Crystal & System & Theory & Remark & +3/+1 trap level above the valence band edge of amorphous In2O3 [eV] & +1/-1 trap level above the valence band edge of amorphous In2O3 [eV] \\
\hline
an In vacancy near the interface of amorphous HfO2 on amorphous In2O3 & 3.0 Å into the amorphous In2O3 from interface 1 & HISS & one site in one model; includes a wider rearrangement of the stack; the same calculation in HSE06 missed its lab check & 1.28 & 1.93 \\